DFT results

PET-OMat-S (machine-learned potential) run on layered lithium trititanate, Nb_Ti defect (site 3 of 3), 1 in 12 finished: substitution energy = 1.6 eV
r2SCAN+D3(BJ)-ATM run on ScMgS₂ [R3̄m, rhombohedral], (112̄0) surface, 10.8 Å film finished: surface energy = 1.3 J/m2
PET-OMAD-S (machine-learned potential) run on In2F3 [C2/m], (110) surface, 8.2 Å film finished: surface energy = 0.2 J/m2
DFT-r2SCAN run on rubidium copper trifluoride (RbCuF₃) [P4/mbm, tetragonal], neutral Rbᵢ defect, 30-atom cell finished: largest shift of a host atom = 0.684 Å
HLE17 run on Al₄GaPAs₄ [Imm2, orthorhombic], (100) surface, 8.0 Å film finished: ionization potential = 6.7 eV
DFT-PBEsol run on Ni₄La₂MgGe₃ [P4̄m2, tetragonal], neutral V_Ge defect (4-fold site), 30-atom cell, from the pure elements finished: formation energy = 3.3 eV
DFT-r2SCAN run on CdAs2 [P41212], neutral As vacancy (site 1 of 2), 24-atom cell finished: calculated widest gap near the Fermi level = 0.458 eV, calculated gap between filled and empty levels = 0.000 eV [experiment: undoped CdAs2 (I4122): band gap = 1.0 eV (298 K)]
DFT-HSE06 run on Zn₄HgS₂Te₃ [R3m, rhombohedral], neutral V_S defect (site 2 of 2), 40-atom cell, from the pure elements (remark: doubtful: it includes the strain energy of another functional's geometry) finished: formation energy = 3.7 eV